DFT results

DFT-r2SCAN run on HfO₂/InAlAs₂ (remark: a learned potential made the glass; this method failed its lab check) finished: volumetric mass density of the gate dielectric = 8.912 g/cc, insulator ε∞ = 4.128
r2SCAN with hybrid band edges run on Y₀.₇La₀.₃O₁.₅/GaN (remark: a learned potential made the glass; this method failed a lab check: barrier for electrons) finished: conduction band offset Ec(insulator) − Ec(semiconductor) = 1.531 eV
r2SCAN+rVV10 run on ZnTe(110) on Lu₂O₃(110) finished: W_sep = 0.57 J m-2, shortest interatomic distance across the interface = 1.96 Å, interfacial dipole = 1.57 eV
r2SCAN+rVV10 run on P-62m Pd2Si(11-21) on Pm-3m SrMg(100) finished: W_sep = 2.26 J m-2, shortest interatomic distance across the interface = 2.56 Å, CPD = 1.69 eV
r2SCAN+rVV10 run on Fe(110) on top of YF₃(111) (β-YF3 type) (remark: this method failed a lab check: a work of adhesion's change between two substrates) finished: W_sep = 0.84 J m-2, effective work of adhesion min(W_sep, 2γ_metal) = 0.84 J m-2, contact angle θ = 135 degrees
r2SCAN+rVV10 with HSE06 band edges run on ZnSnAs₂(100) grown on CdGeAs₂(100), fit 3 (remark: not checked against measurements) finished: valence band offset Ev(film) − Ev(substrate) = 0.02 eV, conduction band offset Ec(film) − Ec(substrate) = 0.21 eV
DFT-r2SCAN run on ZrRu on Cd2SeTe(110) finished: γ_int = 0.60 J m-2
r2SCAN+rVV10 run on RuAl(110) on TiSi-ended Ti5Si3(10−11) (Mn5Si3 structure) (remark: this method failed its lab check) finished: W_sep = 3.88 J m-2, effective work of adhesion min(W_sep, 2γ_metal) = 3.88 J m-2, contact angle θ = 64 degrees
r2SCAN+rVV10 with HSE06 band edges run on hexagonal MoS₂(0001) grown on MoSe₂(0001) finished: valence band offset Ev(film) − Ev(substrate) = -0.47 eV, conduction band offset Ec(film) − Ec(substrate) = -0.43 eV
r2SCAN+rVV10 run on Bi(0001) on ZrO2(001) (tetragonal zirconia structure) finished: interfacial distance = 2.57 Å
r2SCAN+rVV10 run on Pd₃Te₂(010) on TiAl₃(001) finished: W_sep = 3.35 J m-2, shortest interatomic distance across the interface = 2.48 Å, CPD = 0.47 eV
r2SCAN+rVV10 with HSE06 band edges run on Sn(110)/CrN(100) (remark: this method failed a lab check: a barrier's change between two metals on one substrate) finished: n-type SBH = 0.71 eV, p-type SBH = 0.90 eV